{"compound": "a-Al2O3–crystalline W3Al interface, with 4.5 O/nm² at the interface", "method": "r2SCAN with HSE06 band edges", "remark": "a learned potential made the glass; doubtful", "hole Schottky barrier [eV]": 3.946}
{"compound": "a-ZrO2–Co3V interface", "method": "r2SCAN with HSE06 band edges", "remark": "a learned potential made the glass; doubtful", "hole Schottky barrier [eV]": 3.716}
{"compound": "crystalline Ta3ScN4 on amorphous HfO2 with 7 O/nm² between them", "method": "r2SCAN with HSE06 band edges", "remark": "a learned potential made the glass; doubtful", "hole Schottky barrier [eV]": 3.315}
{"compound": "amorphous Ga0.9Hf0.1O1.55 on 4H-SiC", "method": "r2SCAN with hybrid band edges", "remark": "a learned potential made the glass", "valence band offset ΔEv (positive if lower in Ga0.9Hf0.1O1.55) [eV]": 2.656}
{"compound": "a-HfO2–ReZn interface", "method": "r2SCAN with HSE06 band edges", "remark": "a learned potential made the glass; doubtful", "hole Schottky barrier [eV]": 4.085}
{"compound": "a-SiO2–Rh3W interface", "method": "r2SCAN with HSE06 band edges", "remark": "a learned potential made the glass; doubtful", "hole Schottky barrier [eV]": 4.876}
{"compound": "Sn3Ni on amorphous ZrO2", "method": "r2SCAN with HSE06 band edges", "remark": "a learned potential made the glass; doubtful", "hole Schottky barrier [eV]": 3.62}
{"compound": "a-HfSiO4–largely disordered AlPt interface, with 2 O/nm² at the interface", "method": "r2SCAN with HSE06 band edges", "remark": "a learned potential made the glass; doubtful", "hole Schottky barrier [eV]": 4.165}
{"compound": "crystalline V3WN4 on amorphous HfO2 with 2 O/nm² between them", "method": "r2SCAN with HSE06 band edges", "remark": "a learned potential made the glass; doubtful", "hole Schottky barrier [eV]": 3.493}
{"compound": "a-Zn0.8Al0.2O1.1 on a GaN substrate", "method": "r2SCAN with hybrid band edges", "remark": "a learned potential made the glass", "valence band offset ΔEv (positive if lower in Zn0.8Al0.2O1.1) [eV]": 0.732}
{"compound": "a-HfSiO4–Ti3Au interface", "method": "r2SCAN with HSE06 band edges", "remark": "a learned potential made the glass; doubtful", "hole Schottky barrier [eV]": 4.75}
{"compound": "a-HfO2–crystalline MoTaC2 interface", "method": "r2SCAN with HSE06 band edges", "remark": "a learned potential made the glass; doubtful", "hole Schottky barrier [eV]": 3.801}